DFT results

When the (100) surface of CoNiCu (C2/m) (18.3 Å film) is calculated with PET-OMat-S (machine-learned potential), the surface energy is 2.22 J m⁻². When YGaAlN3 (100) (P2_1) (15.3 Å film) is calculated with DFT (PBE), the surface energy is 1.55 J m⁻². We ran r2SCAN meta-GGA on AgAl (001) (I4_1/amd) (12.5 Å film) (remark: doubtful: it includes the strain energy of another functional's geometry) and found that its surface energy is 1.11 J m⁻². When the (10-10) surface of In6PN5 (P31m) (16.4 Å film) is calculated with r2SCAN meta-GGA, the surface energy is 1.37 J m⁻². We ran PET-MAD-S 1.6 (machine-learned potential) on TaWGe2Si2 (010) (Amm2) (7.0 Å film) and found that its surface energy is 1.86 J m⁻². We ran rigid-ion Morse (force field) on the (001) surface of karrooite (MgTi2O5) (Cmcm) (9.9 Å film) and found that its surface energy is 1.41 J m⁻². We ran DFT (PBEsol) on ordered Hf0.75Ti0.25C (110) (P4/mmm) (11.4 Å film) and found that its surface energy is 1.88 J m⁻². When ordered NbAs0.5P0.5 (010) (Cm) (6.8 Å film) is calculated with DFT-LDA (remark: doubtful: it includes the strain energy of another functional's geometry), the surface energy is 2.79 J m⁻². We ran WC on ordered TiGe0.5Si1.5 (100) (C2) (8.4 Å film) (remark: doubtful: it includes the strain energy of another functional's geometry) and found that its surface energy is 1.95 J m⁻². When Ba4BiSb (100) (I4mm) (10.7 Å film) is calculated with PET-MAD-S 1.6 (machine-learned potential), the surface energy is 0.40 J m⁻². When zinc blende InP (110) (F-43m) (12.6 Å film) is calculated with CHGNet 0.3.0 (machine-learned potential), the surface energy is 0.20 J m⁻². When it is measured, the surface energy is 0.86 J/m² ((110) face, fracture surface energy). When B4 MgS (10-10) (7.0 Å film) is calculated with WC (remark: doubtful: it includes the strain energy of another functional's geometry), the surface energy is 0.63 J m⁻². When Hf3CN2 (110) (I4/mmm) (11.4 Å film) is calculated with DFT (PBE), the surface energy is 1.56 J m⁻². We ran PET-OMat-S (machine-learned potential) on L10 NiZn (110) (P4/mmm) (7.7 Å film) and found that its surface energy is 1.59 J m⁻². We ran MACE-MPA-0 (machine-learned potential) on the (010) surface of TaNbCN (Cm) (7.5 Å film) and found that its surface energy is 2.29 J m⁻². When ordered Mg0.5Zn0.5O (010) (C2/m) (6.0 Å film) is calculated with DFT (PBEsol), the surface energy is 1.86 J m⁻². When Ta5NbN6 (10-10) (P-62m) (13.5 Å film) is calculated with DFT-LDA (remark: doubtful: it includes the strain energy of another functional's geometry), the surface energy is 3.86 J m⁻². When the (10-10) surface of Sc2InN3 (P-3m1) (11.1 Å film) is calculated with DFT (PBEsol), the surface energy is 2.91 J m⁻². When the (11-20) surface of MoP (P-6m2) (6.4 Å film) is calculated with DFT (PBE) (remark: doubtful: it includes the strain energy of another functional's geometry), the surface energy is 2.36 J m⁻². We ran RPBE on the (0001) surface of Zr2Ta3 (R-3m) (9.8 Å film) (remark: doubtful: it includes the strain energy of another functional's geometry) and found that its surface energy is 1.63 J m⁻². We ran DFT (PBE) on the (11-20) surface of CdHgTe2 (P3m1) (9.2 Å film) (remark: doubtful: it includes the strain energy of another functional's geometry) and found that its surface energy is 0.11 J m⁻². When the (010) surface of HfTiSi4 (Amm2) (7.2 Å film) is calculated with DFT-LDA (remark: doubtful: it includes the strain energy of another functional's geometry), the surface energy is 2.37 J m⁻². When the (001) surface of reidite (ZrSiO4) (I41/a) (5.3 Å film) is calculated with PET-OMAD-S+D3(BJ) (machine-learned potential), the surface energy is 1.43 J m⁻². When Fe4Co (001) (C2/m) (10.3 Å film) is calculated with DFT (PBEsol) (remark: doubtful), the surface energy is 3.95 J m⁻². We ran DFT-LDA on SrB6 (110) (Pm-3m) (14.7 Å film) (remark: doubtful: it includes the strain energy of another functional's geometry) and found that its surface energy is 3.16 J m⁻². We ran PET-OMAD-S (machine-learned potential) on the (110) surface of InAlGaAs3 (C2221) (16.5 Å film) and found that its surface energy is 1.10 J m⁻². When HfMoN2 (11-20) (P-6m2) (7.4 Å film) is calculated with r2SCAN meta-GGA (remark: doubtful: it includes the strain energy of another functional's geometry), the surface energy is 1.62 J m⁻². When ordered Hg0.5Zn0.5O (11-20) (P3m1) (6.8 Å film) is calculated with PET-OMAD-S (machine-learned potential), the surface energy is 0.41 J m⁻². When the (10-10) surface of InGaS3 (R32) (7.4 Å film) is calculated with DFT (PBE) (remark: doubtful: it includes the strain energy of another functional's geometry), the surface energy is -0.02 J m⁻². We ran MACE-MPA-0 (machine-learned potential) on α-cristobalite SiO2 (001) (P4_12_12) (7.0 Å film) and found that its surface energy is 1.91 J m⁻². As measured, SiO2 (amorphous) has a mean surface energy of 0.259 J/m² (296 K, surface in air, HF solution calorimetry). When SrCaPt2Cd (010) (Imm2) (11.7 Å film) is calculated with DFT (PBE) (remark: doubtful: it includes the strain energy of another functional's geometry), the surface energy is 0.82 J m⁻². We ran PET-MAD-S 1.6 (machine-learned potential) on Cu (311) (Fm-3m) (17.0 Å film) and found that its surface energy is 1.86 J m⁻². When Cu (Fm-3m) is measured, the mean surface energy is 1.78 J/m².